Cs4Cu4Te3Se (space group Cm) / r²SCAN (remark: doubtful) / harmonic mean of the directional hole effective masses: 0.612 m0
lithium zinc phosphide (space group No. 186) / r²SCAN / harmonic mean of the directional hole effective masses: 0.265 m0
Ca3BeN2O (space group P4/mmm) / rMGGAC / harmonic mean of the directional hole effective masses: 0.743 m0
Sc2InAl2N5 (space group C2/m) / LDA / harmonic mean of the directional hole effective masses: 0.592 m0
RbSiH₂ (space group No. 5) / r²SCAN / harmonic mean of the directional hole effective masses: 2.245 m0
Fr₂NaGaCl₆ (space group No. 225) / r²SCAN+D3(BJ)-ATM (remark: doubtful) / harmonic mean of the directional hole effective masses: 1.871 m0
Rb₃PTe₄ (space group No. 217) / HLE17 / harmonic mean of the directional hole effective masses: 1.493 m0
LiAgIn2S4 (space group I-4) / AM05 / harmonic mean of the directional hole effective masses: 0.606 m0
BaPb₂F₆ (space group No. 71) / r²SCAN (remark: doubtful) / harmonic mean of the directional hole effective masses: 2.886 m0
MgCd₂ZnSe₄ (space group No. 6) / r²SCAN / harmonic mean of the directional hole effective masses: 0.382 m0
Ba₄SnSiS₈ (space group No. 6) / r²SCAN (remark: doubtful) / harmonic mean of the directional hole effective masses: 0.641 m0
Mg₂In₂Br₅Cl (space group No. 139) / r²SCAN / harmonic mean of the directional hole effective masses: 0.699 m0 / highest Gamma-point phonon wavenumber of the calculated cell: 281.8 cm-1
Ag₂Ga₂SeSTe₂ (space group No. 5) / GGA-PBEsol / harmonic mean of the directional hole effective masses: 0.213 m0 / G_VRH: 17.17 GPa / Young's modulus E in the Hill approximation: 45.12 GPa / highest Gamma-point phonon wavenumber of the calculated cell: 312.9 cm-1 / mixing energy relative to AgGaSeTe and AgGaSTe in the I212121 structure: -1.216 meV/atom / Poisson's ratio (Voigt–Reuss–Hill average): 0.314
MgZn₂S₂Te (space group No. 44) / r²SCAN / harmonic mean of the directional hole effective masses: 0.590 m0
CsKRb₂Mg₄As₄ (space group No. 107) / r²SCAN / harmonic mean of the directional hole effective masses: 0.683 m0
Zn4Se3Te (space group R3m) / GGA-PBEsol / harmonic mean of the directional hole effective masses: 0.224 m0 / G_VRH: 27.30 GPa / Young's modulus E in the Hill approximation: 71.15 GPa / stiffness matrix element C11: 102.9 GPa / stiffness matrix element C12: 41.30 GPa
Cu₂GaAlSe₄ (space group No. 121) / rMS-RPBEl / harmonic mean of the directional hole effective masses: 0.215 m0
CaPdO₃ (space group No. 186) / GGA-PBEsol / harmonic mean of the directional hole effective masses: 1.997 m0
Nb₂MoO₈ (space group No. 8) / GGA-PBEsol / harmonic mean of the directional hole effective masses: 2.071 m0 / highest Gamma-point phonon wavenumber of the calculated cell: 940.0 cm-1
NaGaSe2 (space group P-3m1) / BEEF-vdW / harmonic mean of the directional hole effective masses: 0.489 m0 / G_VRH: 18.54 GPa / Young's modulus E in the Hill approximation: 48.56 GPa / stiffness matrix element C11: 81.88 GPa / stiffness matrix element C12: 37.19 GPa
ZnMoN₂ (space group No. 194) / LDA (VWN) (remark: doubtful: the gap is so narrow that the bands may be inverted) / harmonic mean of the directional hole effective masses: 0.815 m0
Li4CuNF2 (space group Immm) / LDA / harmonic mean of the directional hole effective masses: 0.891 m0
RbK₄AuP₂ (space group No. 166) / r²SCAN (remark: doubtful) / harmonic mean of the directional hole effective masses: 1.048 m0
KCaBiI₆ (space group No. 149) / r²SCAN+D3(BJ)-ATM (remark: doubtful) / harmonic mean of the directional hole effective masses: 2.252 m0
Lu₄N₂TeSSe (space group No. 8) / r²SCAN+D3(BJ) (remark: doubtful) / harmonic mean of the directional hole effective masses: 0.429 m0
Ca₂PbCl₆ (space group No. 12) / MS1 / harmonic mean of the directional hole effective masses: 1.890 m0
KCaI₂Br (space group No. 63) / r²SCAN / harmonic mean of the directional hole effective masses: 1.092 m0 / highest Gamma-point phonon wavenumber of the calculated cell: 198.7 cm-1 / mixing energy relative to KCaBr₃ and KCaI₃ in the Cmcm structure: -3.052 meV/atom
Sr2YScAg2Se6 (space group Cm) / r²SCAN / harmonic mean of the directional hole effective masses: 0.410 m0
KScSSe (space group No. 156) / WC (remark: doubtful) / harmonic mean of the directional hole effective masses: 0.474 m0
NaAgTe (space group F-43m) / mTASK / harmonic mean of the directional hole effective masses: 0.345 m0
Si₃CO₈ (space group No. 5) / MS-PBEl (remark: doubtful) / harmonic mean of the directional hole effective masses: 5.696 m0
GaPOSeS₂ (space group No. 1) / r²SCAN (remark: doubtful) / harmonic mean of the directional hole effective masses: 1.372 m0